First-principles data

At the r²SCAN+D3(BJ) level, Sn2CuO3 [Pmmn] shows a density of states N(E) averaged over approximately E_F ± 0.4 eV of 0.316 states/eV per atom.

According to r2SCAN, AgNi2S4 [P2/m, no. 10] (-2.4% biaxial strain in the (001) plane) has a density of states N(E) averaged over approximately E_F ± 0.4 eV of 0.357 states/eV per atom, a strain energy of 8.326 meV atom⁻¹ and an avg. in-plane stress (+ = tension) of -3.191 GPa.

According to TPSS, GaRu2V [P42/mmc, no. 131] (remark: doubtful) has a density of states N(E) averaged over approximately E_F ± 0.4 eV of 0.453 states/eV per atom.

At the vdW-DF-cx level, Sn8PdAgNi4 [C2/m, no. 12] shows a density of states N(E) averaged over approximately E_F ± 0.4 eV of 0.374 states/eV per atom.

According to rev-vdW-DF2, C10H6As4O4 [Fmmm, no. 69] (-2.4% biaxial strain in the (001) plane) has a density of states N(E) averaged over approximately E_F ± 0.4 eV of 0.065 states/eV per atom.

According to PBEsol, Ru4Hf3Ge4 [Immm, no. 71] has a density of states N(E) averaged over approximately E_F ± 0.4 eV of 0.649 states/eV per atom.

At the HSE06 level, AlW2NbC2 [P63/mmc, no. 194] (on the lattice of ZrW2AlC2) (remark: doubtful: the average over energy may be far from the value at the Fermi level itself, and can even change the other way) shows a density of states N(E) averaged over approximately E_F ± 0.4 eV of 0.425 states/eV per atom.

According to vdW-DF2, Sc3TiC2 [P63/mmc] (at 6 GPa) has a density of states N(E) averaged over approximately E_F ± 0.4 eV of 1.193 states/eV per atom and a maximum spin magnetic moment on a single atom of 0.000 Bohr magnetons.

At the HSE06 level, Mo2NbO8 [P-3m1, no. 164] (on the lattice of CrMo2O8) shows a density of states N(E) averaged over approximately E_F ± 0.4 eV of 0.198 states/eV per atom.

At the PBEsol level, Mn2B [Fddd] shows a density of states N(E) averaged over approximately E_F ± 0.4 eV of 0.982 states/eV per atom.

At the PBEsol level, MoV2O8 [C2/m, no. 12] (at 6 GPa) shows a density of states N(E) averaged over approximately E_F ± 0.4 eV of 0.151 states/eV per atom.

According to WC, Nb2VMn3 [P63/mmc] (spins 120° order) (remark: doubtful) has a density of states N(E) averaged over approximately E_F ± 0.4 eV of 1.473 states/eV per atom, a maximum spin magnetic moment on a single atom of 0.001 Bohr magnetons and an energy relative to the solution from a ferromagnetic initial guess of 5.007 meV per Mn atom.